{"compound": "elementary step *O₂ → 2 *O on Ir(111) in the presence of 1.2 adsorbed EtCp per nm²", "system": "supercell area of 1.61 nm²", "method": "rev-vdW-DF2", "d_TS(O–O) of the breaking bond [Å]": 1.70, "abs(ν_imag) at the TS, rigid slab [1/cm]": 380, "net adsorbate charge at the transition state from Bader analysis [e]": -0.92, "ZPVE correction to the forward barrier height [eV]": -0.03}
{"compound": "reaction O2* → 2 O* on Si-terminated hexagonal MoSi2(10-11)", "method": "rev-vdW-DF2", "remark": "it probably has a faster way to split", "d_TS(O–O) of the breaking bond [Å]": 1.62, "abs(ν_imag) at the TS, rigid slab [1/cm]": 349, "net adsorbate charge at the transition state from Bader analysis [e]": -1.76, "ZPVE correction to the forward barrier height [eV]": -0.03}
{"compound": "surface reaction O₂(ad) → 2 O(ad) on Rh(111) with coadsorbed CO (6.0 nm⁻²)", "system": "supercell area of 1.01 nm²", "method": "rev-vdW-DF2", "d_TS(O–O) of the breaking bond [Å]": 1.71, "abs(ν_imag) at the TS, rigid slab [1/cm]": 400, "net adsorbate charge at the transition state from Bader analysis [e]": -0.87, "ZPVE correction to the forward barrier height [eV]": -0.03}